First-principles data

Calculations on KMgP (space group P4/nmm) with r2SCAN+rVV10 yield an energy above competing phases of -172 meV/atom.
With r²SCAN, we obtain for Zn4P6N12S (space group I-43m) a density of 3.93 g/cm³, an energy above competing phases of -82 meV/atom and a cohesive energy of 4.45 eV/atom. Measurements on it find a density of 3.86 g/cm³ (cubic, X-ray density from lattice parameter).
Calculations on ThRuSb (space group F-43m) with PBE yield an energy of formation of -0.6 eV per atom.
With r2SCAN, we obtain for zinc-doped GaSb with a dopant concentration of 10^20.05 cm⁻³, annealed at 400 °C after growth at 700 °C, an anion share of 0.55 and a hydrogen partial pressure of 10^−1 bar a log10 of the holes per cm³ of 20.05, an acceptor level of 0.0106 eV, a log10 of the compensating charge per cm³ of 13.95, a log10 of the solubility per cm³ of 20.74 and a supersaturation of -0.498 eV.
With learned potential, on a structure that it relaxed and DFT didn't, we obtain for ZrSi2-type HfGe2 (021) an adsorption energy of H by a learned potential, which relaxed the structure of -0.09 eV, an adsorption energy of OH by a learned potential, which relaxed the structure of -1.17 eV and an adsorption energy of H less that of OH by a learned potential, which relaxed the structure of 1.08 eV.
With PBEsol, we obtain for ZrO2: monoclinic ZrO2 with 1 Nb added, and 2 O and 1 Zr removed, in charge state +2, structure 4906ee an energy from the start of -0.13 eV.
With r²SCAN, we obtain for the (−111)-oriented slab of monoclinic-phase HfO2 with 2 extra Cl, 2 extra F and 2 extra H (model 073700) an energy from the start of -3.09 eV.
Calculations on LaRhCu4 (space group Cmmm) with r²SCAN yield a density of 8.80 g/cm³, an energy above competing phases of -32 meV/atom, a cohesive energy of 4.47 eV/atom and a states at Fermi level of 0.31 per eV per atom.